Calculated properties

We ran DFT-r2SCAN on Be2SeTe (#122) and found that its unit cell dimension a is 5.413 Å and its c-axis lattice parameter is 10.81 Å. We ran r2SCAN+rVV10 on a Zn-on-Ga substitution (Zn_Ga) in Cu2Ga2S3Te (#5) (1-in-8 replacement) (remark: doubtful: it includes the strain energy of another functional's geometry) and found that its substitution energy E_sub is 0.21 eV. We ran DFT-PBEsol on La3In3Sc2O12 (R3) and found that its ΔHf is -2.77 eV per atom. When Co substituting for Pd in FePtPdCu (I-4m2) (1 in 8) is calculated with DFT-PBEsol, the substitution energy E_sub is 0.44 eV.